Computed values

Within r²SCAN ΔSCF on r²SCAN+rVV10 geometries, a surface Zr atom (bonded to 6 O, and to O of the adsorbate; 1.5 Å below the adsorbate-free surface's top heavy atom) beside intact adsorbed tBuCOOH on monoclinic ZrO2(-111) hydroxylated to 4.5 bridged OH groups/nm² (coverage = 0.75/nm2) (remark: its lab check passed, but had no case like this; its calibration, in a metal, may not carry over; at best metastable, as a reacted form is lower; less sure for a transition metal in a compound) is found to have a Zr 3d5/2 core-level binding energy (CLBE, from the surface's pre-adsorption vacuum level, aligned to one measured peak) of 186.00 eV.